First-principles data

Ir6 Nb1 W1 (space group #187), point defect Mn_W, site fraction 1/6 | r2SCAN+rVV10 (remark: doubtful: it includes the strain energy of another functional's geometry) | substitution energy 0.49 eV
Ba2 O9 V5 (space group #123), point defect S_O (site 4 of 4), site fraction 1/18 | HSE06 hybrid DFT (remark: doubtful: this method may have relaxed the cell to another structure than the given one) | substitution energy 4.52 eV
Co7 Ge6 Hf4 (space group #229), point defect In_Hf, site fraction 1/8 | DFT (PBEsol) | substitution energy 2.61 eV
ZrTe5 (space group Cmcm), Bi substituting for Zr, 1 in 6 | vdW-DF-C09 (remark: doubtful: it includes the strain energy of another functional's geometry) | substitution energy 3.86 eV
Ga4 La1 Y3 (space group #123), point defect Pb_Ga, site fraction 1/16 | r2SCAN meta-GGA | substitution energy 0.38 eV
C1 P1 Sn2 Ti4 (space group #164), point defect N_C, site fraction 1/4 | DFT (PBEsol) | substitution energy -1.73 eV
Cu2 Sn1 (space group #129), point defect In_Sn, site fraction 1/8 | DFT (PBEsol) | substitution energy 0.21 eV
Ag2 Be1 S4 Sn1 (space group #82), point defect Ge_Sn, site fraction 1/4 | HSE06 hybrid DFT (remark: doubtful: it includes the strain energy of another functional's geometry) | substitution energy 0.09 eV
ScAlO3 perovskite, point defect Se_O (site 2 of 2), site fraction 1/24 | r2SCAN+D3(BJ) (remark: doubtful: the cell isn't fully relaxed) | substitution energy 7.82 eV
O4 Sc2 Sr1 (space group #63), point defect Bi_Sc, site fraction 1/12 | PET-OMat-S+D3(BJ) (machine-learned potential) | substitution energy 6.41 eV
Ag2 Cd1 Ge1 S4 (space group #31), point defect Fe_Ag, site fraction 1/8 | r2SCAN+rVV10 (remark: doubtful: it includes the strain energy of another functional's geometry) | substitution energy 0.30 eV
In6 S1 Se5 (space group #156), point defect Zn_In (site 2 of 6), site fraction 1/18 | SevenNet-0+D3(BJ) (machine-learned potential) | substitution energy 0.42 eV
Hf2 S1 Se5 Ta1, point defect Nb_Ta in a sheet, site fraction 1/5 | DFT (PBEsol) (remark: doubtful: the cells may differ in a second way, such as a distortion that only some of them made, so their differences needn't come from the stated change) | substitution energy -0.16 eV
Al5 Mo1 (space group #182), point defect Bi_Mo, site fraction 1/8 | optB88-vdW (remark: doubtful: it includes the strain energy of another functional's geometry) | substitution energy 4.52 eV
Bi2Te (space group P-3m1), Sb substituting for Bi (site 2 of 3), 1 in 24 | LAK (remark: doubtful: it includes the strain energy of another functional's geometry) | substitution energy 0.29 eV
Hf5 Sb2 Sn1 (space group #15), point defect Ge_Sn, site fraction 1/4 | r2SCAN meta-GGA | substitution energy -0.86 eV